Calculated properties

Task: estimate the DFT (PBEsol) result for monoclinic K2S5 (C2/m, no. 12).
Answer: speed of sound (shear waves, polycrystal) 2.296 km s⁻¹ and elastic Debye temperature θD 263.1 K

Q: What does MACE-MPA-0 (machine-learned potential) give for triclinic ZnYAlSeTe3 (P1, no. 1)?
A: The shear modulus (VRH average) is 13.27 GPa, the Hill Young's modulus EH is 35.54 GPa, the νH is 0.339, the longitudinal wave velocity of the polycrystalline aggregate is 3.354 km s⁻¹, the speed of sound (shear waves, polycrystal) is 1.655 km s⁻¹ and the elastic Debye temperature θD is 175.2 K.

Task: estimate the DFT (PBEsol) result for Rh (Im-3m) (remark: doubtful).
Answer: DOS within ~0.2 eV of EF 2.007 states/eV per atom and max. atomic spin moment ms 0.395 Bohr magnetons

Q: What does SevenNet-0 (machine-learned potential) give for hexagonal NiCu15 (P-6m2, no. 187)?
A: The mean atomic volume is 11.7 Å3/atom.